Within transition-state theory with Eckart tunneling on r²SCAN-D4//ωB97X-D3(BJ), the gas-phase protolysis Pt(CH3)3Cp + HCl → Pt(CH3)2CpCl + CH4 (remark: the same calculation in ωB97M-V missed its lab check on rates) is found to have a log₁₀ of the rate coefficient in cm³ molecule⁻¹ s⁻¹ at 300 °C in the high-pressure limit of -24.1. Within rev-vdW-DF2, a 3-atom tantalum cluster supported on monolayer SnS$_{2}$ in the 1T phase (lowest-energy structure found, surface reactions included) (remark: the same calculation in r2SCAN+rVV10 missed its lab check; it reacts with the surface, and a lower structure may well be missing) is found to have a per-atom dissociation energy of the supported cluster into isolated adatoms of 1.31 eV, a formation energy per atom with respect to bulk metal of -0.58 eV and a binding energy per atom relative to free atoms (positive = bound) of 8.83 eV. polar orthorhombic (Pca21) ZrO$_{2}$ with Al on 6.25% of the cation sites and Ta on 6.25% of the cation sites (film orientation (001), biaxial strain -2%, one Zr$_{28}$Al$_{2}$Ta$_{2}$O$_{64}$ SQS, switching path: uniform, via Pbcm, oxygen through the cation planes) was studied in DFT (PBEsol) (remark: not checked against measurements), where its barrier height for polarization switching equals 111.7 meV per formula unit, its energy difference between the reversed and initial states at fixed dopant positions equals 1.5 meV per formula unit and its P$_{sp}$ (half the switching charge along c) equals 70.1 μC/cm². The reaction AsH3(g) → AsH2* + H* (dissociative adsorption; AsH2 goes to the Si atom and H to the Ge atom) at the two atoms of one dimer (bare Si and bare Ge) on clean Si0.5Ge0.5(001)-2×1, strained to the lattice of Si (−2.0%) (2.36 nm² cell) was studied in transition-state theory on r²SCAN+rVV10 (remark: this method missed its lab check on barriers; one random arrangement of the alloy), where its lg(k/s⁻¹), adsorbed state → TS, at 800 °C equals 9.6 and its lg(k/s⁻¹), adsorbed state → TS, at 1000 °C equals 10.0. Within hybrid DFT (HSE06), a Gd substitutional on Zn in zincblende zinc sulfide [F$\bar{4}$3m] (each chemical potential set to the energy per atom of the pure element) (remark: the guest's 4f shell is frozen; not checked against measurements) is found to have a ΔH$_{f}$ (E$_{F}$ = E$_{VBM}$ + E$_{g}$/2) of -1.55 eV, an equilibrium charge state for a mid-gap Fermi level of 1 e and an E$_{f}$(q = +1, E$_{F}$ = E$_{VBM}$) of -3.23 eV. SiHI$_{2}$/Si-terminated Mo$_{3}$Si(110) with an I precoverage of 5.9 nm⁻² (slab cell with a surface area of 1.35 nm²) was studied in rev-vdW-DF2 (remark: this method missed its lab check on clean surfaces; the layer rearranges into a higher form than its reference, and a lower one may exist), where its formation energy referenced to gas-phase HI, SiH$_{4}$ and H$_{2}$ equals -1.11 eV. Within DFT (r2SCAN), an In atom (bonded to 6 O; 3.38 Å from the defect) at interstitial H (charge -1; as a hydroxyl; nearest metals In at 2.7 Å, In at 2.8 Å, Zn at 2.9 Å, In at 3.2 Å and In at 3.3 Å) in amorphous indium gallium zinc oxide with an atomic ratio of In:Ga:Zn = 10:1:1 (remark: such values missed their lab check, which had only other elements; a learned potential made the glass; it may ionize in a larger cell; metals trap two of the electrons, and in HSE06 such forms are almost never as stable as charge +1) is found to have a C_Q (e²qQ/h) of ¹¹⁵In of 190 MHz and a η (EFG) of 0.15. a free-standing (-111) film of 6 cation layers cut from monoclinic (P21/c) Hf0.5Zr0.5O2 (Hf and Zr in alternate planes, with 2 H2O taken up on each face, doped with 1 Ti for Hf per 44 Å² cell, dopants in the middle layers) was studied in r²SCAN+rVV10 (remark: not checked against measurements), where its avg. effective CN of Ti equals 5.5, its average Ti–ligand distance in the first coordination shell equals 1.999 angstrom, its mean Bader charge q$_{B}$ of titanium equals 2.33 e and its average bond vector change in regions remote from the dopants equals 0.01 angstrom. Within DFT (r2SCAN), an In atom (bonded to 6 O; 2.84 Å from the defect) at an O vacancy holding two H (charge +2; as one H on metal and a hydroxyl; the missing O was bonded to 3 In; nearest metals In at 1.9 Å, In at 2.2 Å, In at 2.7 Å, In at 3.1 Å and In at 3.3 Å) in amorphous indium-zinc oxide (5:1 In:Zn) (remark: such values missed their lab check, which had only other elements; a learned potential made the glass) is found to have a C_Q (e²qQ/h) of ¹¹⁵In of 204 MHz and a η (EFG) of 0.87. A Cl atom (in BCl2; bonded to B, and to Ti of the surface; one of 2 alike) of the adsorbed product of the step BCl3 → BCl2* + Cl* on bare TiN(100) surface (adsorbed at a surface density of 0.86 × 10¹⁴ per cm²) was studied in r²SCAN+rVV10 (remark: the product may have lower forms), where its chlorine–boron bond length equals 1.89 angstrom, its r(Cl_ads–Ti_surf) equals 2.60 angstrom and its z coordinate relative to the highest non-hydrogen atom of the slab without adsorbate equals 2.4 angstrom. Ca on Ga's site next to Sn on Ga's site in β-Ga2O3 [C2/m] (charge +1, spin 1/2, on the Ga site with 6 O at a mean 2.00 Å and the Ga site with 6 O at a mean 2.00 Å, about C1 symmetry, nucleus: O with 2 Ga at 1.90 to 2.06 Å and 1 Ca at 2.30 Å, with the most spin) was studied in hybrid DFT (HSE06), where its PAW-sphere p spin population of the atom equals 0.672 electrons. the ligand-exchange reaction InCl$_{3}$ + Al(N(CH$_{3}$)$_{2}$)3 → In(N(CH$_{3}$)$_{2}$)Cl$_{2}$ + Al(N(CH$_{3}$)$_{2}$)2Cl in the gas phase was studied in collision-limit rate theory on r²SCAN-D4//ωB97X-D3(BJ) (remark: not checked against measurements; no saddle was found, and the real rate may be far lower; the pair may be trapped as a complex), where its log10 of an upper limit on the rate constant (cm³ molecule⁻¹ s⁻¹) at 100 °C in the high-pressure limit equals -9.7, its log10 of an upper limit on the rate constant (cm³ molecule⁻¹ s⁻¹) at 200 °C in the high-pressure limit equals -9.7, its log10 of an upper limit on the rate constant (cm³ molecule⁻¹ s⁻¹) at 300 °C in the high-pressure limit equals -9.6 and its log10 of an upper limit on the rate constant (cm³ molecule⁻¹ s⁻¹) at 400 °C in the high-pressure limit equals -9.6. Within RPBE//rev-vdW-DF2, the reaction Cu(P(CH3)3)(acac)* → Cu(CH3C(O)CHC(CH2)O)(P(CH3)3)* + H* on Al-terminated θ-CuAl2(001) precovered with 2.7 CH3CH(CH2)CH3 per nm² (1.83 nm² cell, acac: acetylacetonate) (remark: the surface itself rearranges; the layer rearranges into a higher form than its reference, and a lower one may exist; the search may have missed a lower arrangement of the layer) is found to have a TS energy vs. gas-phase reactant of 1.68 eV and a ΔE$_{a}$,app (covered − clean), with gas-phase reference states of 1.67 eV. Within r²SCAN+rVV10, the etch step (*Ge)3Ge(NH2) + H2O(g) → (*Ge)2Ge(NH2)(OH) + *GeH (H2O breaking the Ge-Ge back bond) on Ge(111) with a monolayer of H (one on each outermost Ge atom) (A$_{cell}$ = 1.25 nm²) is found to have a ZPE correction to the activation energy from the adsorbed state of -0.11 eV, a ZPE correction to the transition-state energy relative to the separated reactants of -0.04 eV, a zero-point energy term in the adsorption energy of the pre-reaction complex of 0.07 eV and a zero-point vibrational energy (ZPVE) contribution to the reaction energy from isolated reactants to product of 0.02 eV. Within HISS, a Fe substitutional on Al in aluminum nitride (spin magnetic moments of 4 and 5 μB in charge states +1 and 0, respectively) (remark: this method missed its lab check) is found to have a (+1/0) level relative to the valence band maximum of 0.55 eV and a donor ionization energy (+1/0) of 6.07 eV. Within DFT (r2SCAN), a pair made of a N substitutional on As and a S substitutional on As in gallium arsenide (charge +1, atom: S with 4 Ga at 2.46 to 2.62 Å, part of the defect) is found to have a ground-state q$_{Bader}$(S) of -0.88 e.